DFT results

Calculations on interstitial O paired with Ge substituting for Cu in copper (Cu) [Fm-3m, #225] (108-site supercell, 3.23 Å apart, sharing 3 host neighbours, O beside 6 Cu) with DFT-r2SCAN (remark: not checked against measurements; may not be converged with the k-mesh) yield a binding energy of the complex (positive if association is favoured) of -0.012 eV.
With r²SCAN ΔSCF on HSE06 geometries, we obtain for a C atom (bonded to 1 C at 1.52 Å and 3 Si at 1.97 to 1.98 Å; 1.6 Å from the defect's centre; 5.9 Å into the 4H-SiC from the interface at the C face (000-1) of 4H-SiC) at a Si vacancy (charge +2; 6.4 Å into the 4H-SiC from the interface at the C face (000-1) of 4H-SiC) in a stack of SiO2 on the polar faces of 4H-SiC (remark: atoms' shifts narrowly missed their lab check; one small model of the interface; atoms move off their sites) a C 1s XPS peak shift toward higher binding energy relative to the mean line inside defect-free 4H-SiC of 1.80 eV.